Calculated properties

When Gd-substituted wurtzite Al0.83Sc0.17N (12.5% cation-site substitution) (zero external stress, random alloy modelled by one Al34Sc8Gd6N48 SQS, no domain walls) is calculated with GGA-PBEsol (remark: not checked against measurements), the elastic tensor component C11 is 270 GPa, the elastic tensor component C12 is 141 GPa, the elastic tensor component C13 is 123 GPa, the elastic tensor component C33 is 214 GPa and the elastic tensor component C44 is 86 GPa.
We ran rev-vdW-DF2//r2SCAN+rVV10 on the reaction N-H* + SiPh(OMe)3 → N-SiPh(OMe)2* + MeOH (SiPh(OMe)3 = trimethoxy(phenyl)silane) on amorphous Si3N4 with 4.3 NH2 and 4.3 NH per nm² (1.16 nm² cell) (remark: not checked against measurements; its edge-sharing tetrahedra may be unusually reactive; one patch of a glass that a learned potential made; the slab has a lower form) and found that its reaction energy to the adsorbed products, relative to the separated reactants is -0.49 eV, its energy of the separated products relative to the separated reactants is -0.33 eV and its desorption energy of the gaseous by-product is 0.17 eV.
We ran optB88-vdW//r2SCAN+rVV10 on the reaction [C2H3O2]* + Mo(C6H6)2 → [C2H3O2]Mo(C6H6)* + C6H6 at a full inhibitor layer of acetic acid (bound by AcOH → C2H3O2* + ½ H2; 5.6 per nm²) on clean TiN(100) (in-plane cell area 1.78 nm²) (remark: not checked against measurements; a structure isn't fully relaxed) and found that its reaction energy to the adsorbed products, relative to the separated reactants is 1.29 eV and its energy of the separated products relative to the separated reactants is 1.88 eV.
When the surface reaction CH3CH(CH3)OH(ads) → CH3C(CH3)OH(ads) + H(ads) on Ru(0001) precovered with 1.9 ethylcyclopentadienyl groups per nm² (slab cell with a surface area of 1.59 nm²) is calculated with RPBE//rev-vdW-DF2 (remark: the reactant is unbound in this method, so this means little), the activation energy (E_a) relative to the adsorbed reactant state is 1.46 eV.
We ran scalar-relativistic MP2 on the silicon–chromium neutral-atom pair in isolation (lowest state found, E(AB) − E(A) − E(B)) (remark: not checked against measurements; less sure, as one determinant describes the pair poorly) and found that its interaction energy at a separation of 0.7 Å is 267.5 eV.
We ran rev-vdW-DF2 on the band of the antisymmetric B-H stretch of BH2 bonded to two Si (one mode per cell) at the reacting site after the step B2H6(g) → BH3* + BH3(g) (at the two atoms of one dimer (bare Si and bare Si)) on otherwise H-covered Si(001)-2×1 (2.4 nm² cell) (remark: not checked against measurements; the product may have lower forms) and found that its surface-normal component of the infrared intensity per cell is 0.0 km/mol.
When an O atom (of a hydroxyl; neighbours Zn at 2.03 Å (which has 4 O), Zn at 2.17 Å (3 O), In at 2.22 Å (6 O); H at 0.971 Å; 0.97 Å from the defect) at interstitial H (charge -1; as a hydroxyl; nearest metals Zn at 2.3 Å, Zn at 2.4 Å, In at 2.5 Å, Zn at 2.8 Å and Zn at 3.1 Å) in amorphous indium gallium zinc oxide with an atomic ratio of In:Ga:Zn = 1:1:2 is calculated with r²SCAN (remark: such values missed their lab check; a learned potential made the glass; metals trap two of the electrons, and in HSE06 such forms are almost never as stable as charge +1), the C_Q(¹⁷O) is -5.83 MHz and the asymmetry η_Q of the quadrupole coupling tensor is 0.43.
When the cadmium–bismuth neutral-atom pair in isolation (lowest-energy electronic state found) is calculated with scalar-relativistic r2SCAN, the ε_HOMO(R = 0.4 Å) is -3.94 eV, the ε_HOMO(R = 0.45 Å) is -2.93 eV, the ε_HOMO(R = 0.5 Å) is -3.14 eV, the ε_HOMO(R = 0.6 Å) is -2.67 eV, the ε_HOMO(R = 0.7 Å) is -2.42 eV and the ε_HOMO(R = 0.8 Å) is -1.62 eV.
We ran rev-vdW-DF2 on CO/IrSi(011), Si-terminated, axes b < a < c (remark: this method missed its lab check) and found that its E_ad (negative = bound) is -1.51 eV and its E_f [CH4(g)/H2O(g)/H2(g) reference] is 1.24 eV.
When CH2NCHC(CH2)O(ads) → CH2C(O)CHNCH(ads) + H(ads) on the Cu(111) surface is calculated with harmonic transition-state theory on r2SCAN+rVV10//rev-vdW-DF2 (remark: the same calculation in rev-vdW-DF2 missed its lab check on barriers), the lg(k_fwd/s⁻¹) at 200 °C is 0.5, the lg(k_fwd/s⁻¹) at 300 °C is 2.8, the lg(k_fwd/s⁻¹) at 400 °C is 4.4 and the log10 k_b (s⁻¹ per site, unit coverages) at 300 °C is 7.6.
We ran r2SCAN+rVV10 on CF4 adsorption on clean P4_2/mnm TiO2(110) (0.87 intact molecules per nm²) and found that its shortest interfacial F-Ti bond, adsorbate F to substrate Ti is 2.65 angstrom and its largest C-F bond length change upon adsorption is 0.019 angstrom.
When the reaction [C7H17NO2Si]H* + MoO2Cl2 → [C7H17NO2Si]MoO2Cl* + HCl at a full inhibitor layer of (3-aminopropyl)triethoxysilane (bound by APTES + H* → SiC7H18NO2* + C2H6O; 1.4 per nm²) on amorphous SiO2 surface bearing 4.1 OH groups per nm² (in-plane cell area 1.45 nm²) is calculated with r2SCAN+rVV10 (remark: not checked against measurements; one patch of a glass that a learned potential made; the slab has a lower form), the apparent barrier (transition state vs. separated reactants) is 0.36 eV, the activation barrier from the adsorbed state is 1.36 eV, the reaction energy to the adsorbed products, relative to the separated reactants is -0.06 eV and the energy of the separated products relative to the separated reactants is 0.35 eV.